Compound	Symmetry	Theory	Remark	Formation energy [eV/atom]
Ru2CoNi2Al5	P4/mmm	SevenNet-l3i5 (machine-learned potential)	-	-0.69
CrGe	P6/mmm	PET-OMat-S (machine-learned potential)	-	0.00
ordered Zn0.5Cd1.5GaNO2	P1	GGA-PBEsol	-	-0.97
Co4Ni4Cu5Ru	Pm	HSE	doubtful: it includes the strain energy of another functional's geometry	0.05